First-principles data

| Compound | Space group | System | Functional | Remark | E_f [eV] |
|---|---|---|---|---|---|
| YNiB4 | #139 | neutral V_{Y} defect (site 2 of 2), 24-site supercell, all Δμ = 0 relative to the elemental phases | LDA | doubtful: it includes the strain energy of another functional's geometry | 5.66 |
| NaAuS2O8 | P21/c | neutral S-on-Au antisite, 48-atom cell, from the pure elements | r2SCAN+rVV10 | doubtful: it includes the strain energy of another functional's geometry | 0.92 |
| CdSnGeO5 | #15 | neutral V_{O} defect (site 1 of 3), 32-site supercell, all Δμ = 0 relative to the elemental phases | r2SCAN+rVV10 | - | 4.03 |
| NaSO2Br | #11 | neutral S_{Br} defect, 30-site supercell, all Δμ = 0 relative to the elemental phases | PBEsol | - | 1.93 |
| Ca3PdGe3 | #63 | neutral C_{i} defect, 28-site supercell, all Δμ = 0 relative to the elemental phases | r2SCAN+D3(BJ) | doubtful: it includes the strain energy of another functional's geometry | 2.08 |
| WMo3S4Se4 | #187 | neutral V_{Se} defect (next to 3 Mo), 36-site supercell, all Δμ = 0 relative to the elemental phases | r2SCAN+D3(BJ) | - | 2.93 |
| CdHg2S2Se | #5 | neutral Cd_{i} defect, 24-site supercell, all Δμ = 0 relative to the elemental phases | LDA | doubtful: it includes the strain energy of another functional's geometry | 0.84 |
| Hg5O4Br2 | #72 | neutral Br_{Hg} defect (site 3 of 3), 44-site supercell, all Δμ = 0 relative to the elemental phases | SCAN+rVV10 | doubtful: it includes the strain energy of another functional's geometry | 1.58 |
| RhCo3Sb12 | #148 | neutral Rh_{Co} defect, 32-site supercell, all Δμ = 0 relative to the elemental phases | PBEsol | - | -0.65 |
| RbKMgH4 | #107 | neutral V_{Mg} defect, 63-site supercell, all Δμ = 0 relative to the elemental phases | PBEsol | - | 5.76 |
| Ti2Sn2SSe7 | #156 | neutral V_{Sn} defect (site 1 of 2), 36-site supercell, all Δμ = 0 relative to the elemental phases | LDA | doubtful: it includes the strain energy of another functional's geometry | 4.26 |
| gamma-Ni31Si12 | - | neutral V_{Ni} defect (site 8 of 8), 43-atom supercell, Si-rich conditions | HSE06 | doubtful: it includes the strain energy of another functional's geometry | 0.43 |